Within r2SCAN meta-GGA, CdAs2 (I4122) (remark: without LO-TO splitting) is found to have a top zone-centre optical mode of 255 cm⁻¹.
Zr2PdAl3 (R-3m) (-1.5% uniaxial strain along [1-100]) was studied in EAM (force field) (remark: doubtful: it relaxed to a cell whose proportions differ from the given one's by over 8%; without LO-TO splitting), where its top zone-centre optical mode equals 392 cm⁻¹.
Within r2SCAN meta-GGA, Mg$_2$NH (R$\bar{3}$m) is found to have a calculated density of 2.393 g/cm³, an average nearest-neighbor distance ⟨d$_{NN}$⟩ of 2.165 Å, a cell length a of 3.168 Å, a c-axis lattice parameter of 15.24 Å and a ⟨d$_{NN}$⟩ (Mg site, 6-fold coordination) of 2.236 Å.
CdBe$_2$SSe$_2$ (Cmc2$_1$) was studied in PET-MAD-S 1.6 (machine-learned potential), where its isotropic shear modulus μ (Hill approximation) equals 37.64 GPa, its Hill Young's modulus E$_H$ equals 95.91 GPa, its ν (Hill average) equals 0.274, its longitudinal wave velocity of the polycrystalline aggregate equals 5.134 km/s, its polycrystalline transverse sound velocity equals 2.864 km/s and its Debye temperature from elastic constants equals 353.8 K.
Within r2SCAN+SOC, SnTi$_2$S$_5$Te (P1) is found to have a N(E) within ~0.2 eV of E$_F$ of 0.125 states/eV per atom.
Within r2SCAN+D3(BJ), GeSn$_2$Se$_6$ (C2/m) is found to have a volume per atom of 25.3 Å3/atom.
PtTa$_2$ (P4/nmm) was studied in DFT (PBEsol), where its volume per atom equals 16.8 Å3/atom.
Within HSE06+BSE, HfScYMgO$_6$ (R3) is found to have a binding energy of the first direct exciton of 1.067 eV, an optical gap (lowest bright exciton) of 5.360 eV and a refractive index at 589 nm including excitonic effects of 2.084.
Ir$_2$Ti (Cmmm) was studied in HSE06 hybrid DFT, where its N(E) within ~0.2 eV of E$_F$ equals 0.431 states/eV per atom.
Ga$_3$YN$_4$ (Pmm2) was studied in HSE06 hybrid DFT, where its calculated smallest valence-to-conduction band gap at the same k-point equals 2.865 eV.
ZnCdMg$_2$O$_4$ (R3m) was studied in HSE06 hybrid DFT, where its calculated smallest valence-to-conduction band gap at the same k-point equals 3.120 eV.
Ag$_2$CaSiS$_4$ (I222) was studied in DFT-LDA, where its enthalpy of formation equals -0.93 eV/atom.
Cu$_3$ZrS$_4$ (P$\bar{4}$3m) (at the lattice parameters of TiCu$_3$S$_4$) was studied in DFT (PBEsol) (remark: doubtful: the average over energy may be far from the value at the Fermi level itself, and can even change the other way), where its N(E) within ~0.2 eV of E$_F$ equals 0.882 states/eV per atom.
Within BLYP, Cu$_4$KP$_3$ (R$\bar{3}$m) (remark: doubtful: it includes the strain energy of another functional's geometry) is found to have an enthalpy of formation of -0.11 eV/atom.
Within DFT (PBEsol), InSn (P4/mmm) (remark: without LO-TO splitting) is found to have a top zone-centre optical mode of 97 cm⁻¹.
TeO$_3$ (tellurium trioxide) (Pnna) was studied in HSE06 hybrid DFT, where its calculated smallest valence-to-conduction band gap at the same k-point equals 3.307 eV.
Within HSE06 hybrid DFT, cubic Ca1 F6 Si1 (Fm-3m) is found to have a calculated smallest valence-to-conduction band gap at the same k-point of 9.669 eV, an isotropic shear modulus μ (Hill approximation) of 28.38 GPa, a Hill Young's modulus E$_H$ of 74.46 GPa, a C$_{11}$ of 167.1 GPa, a C$_{12}$ of 15.24 GPa and a C$_{44}$ of 12.56 GPa.
Within r2SCAN meta-GGA, GaCsSe$_2$ (C2) (remark: doubtful) is found to have an orientationally averaged effective hole mass (harmonic average) of 1.649 m₀.
Within r2SCAN meta-GGA, PbIn$_2$CaBr$_6$ (R3) ([0001] axis strained uniaxially by -1.5%) is found to have a static k value of 18.1.
SnSiO$_3$ (R$\bar{3}$) was studied in r2SCAN-L, where its volume per atom equals 14.1 Å3/atom.
ZnCd$_2$HgTe$_4$ (I$\bar{4}$) was studied in PET-MAD-S 1.6 (machine-learned potential), where its softest optical mode frequency at q = 0 (negative if unstable) equals 34.64 cm⁻¹, its orientation-averaged phonon thermal conductivity at 300 K equals 1.937 W/mK, its κ$_{ph}$(300 K) perpendicular to the c axis equals 2.038 W/mK, its κ$_L$,c(300 K) equals 1.733 W/mK and its direction-averaged lattice contribution to the thermal conductivity at 300 K with every element isotopically pure equals 1.947 W/mK.
MgYIr2Ga2 (P-3m1) was studied in PET-OMat-S (machine-learned potential), where its enthalpy of formation equals -0.66 eV/atom.
Within PET-OMAD-S (machine-learned potential), Ga$_2$AsSb (R$\bar{3}$m) is found to have a softest optical mode frequency at q = 0 (negative if unstable) of 69.36 cm⁻¹.
M'-YTaO4 (P2/c) (-1% biaxial strain in the (010) plane) was studied in DFT (PBEsol), where its softest optical mode frequency at q = 0 (negative if unstable) equals 120.3 cm⁻¹, its average electronic part of the relative permittivity equals 4.696 and its zero-frequency electronic refractive index (directional average) equals 2.167.